At the PBE+U level, Gd2Co9C6 [#191] shows a formation energy of 0.02 eV per atom.
According to mBJ, NaNbO3 [Pm-3m] (remark: doubtful) has an electron effective mass of 0.52 electron masses.